Simulation summary

1. pair of neutral Hf and Tl atoms in vacuum, lowest electronic state found, spin-unrestricted: scalar-relativistic r2SCAN (remark: spin-contaminated, so the true ground state's may differ) number of excess majority-spin electrons at a distance of 1.8 Å 1, number of excess majority-spin electrons at a distance of 2 Å 1, number of excess majority-spin electrons at a distance of 2.2 Å 1, number of excess majority-spin electrons at a distance of 2.4 Å 3